Compound; Space group; Method; Magnetization M [μB/atom]; measured
orthorhombic SnInPd; Fmmm, No. 69; r2SCAN meta-GGA; 0.0; -
Tl5Cd8Te5F11; P-4m2; r²SCAN+rVV10; 0.0; -
tetragonal Ti2Zr2ZnCa3O12; P42/n, No. 86; r2SCAN meta-GGA; 0.0; -
tetragonal lanthanum oxide bromide (LaOBr); P4/nmm, No. 129; r²SCAN+rVV10; 0.0; -
tetragonal SnAl2Mg3Te8; P-4, No. 81; r²SCAN+rVV10; 0.0; -
YBiHf2O8; Fmm2; r2SCAN meta-GGA; 0.0; -
tetragonal Re4YP2; P42/mnm, No. 136; r2SCAN meta-GGA; 0.0; -
tetragonal iron monoboride (FeB); I41/amd, No. 141; r2SCAN meta-GGA; 1.1; FeB (Pnma): saturation moment per atom = 0.56 μB (extrapolated to 0 K)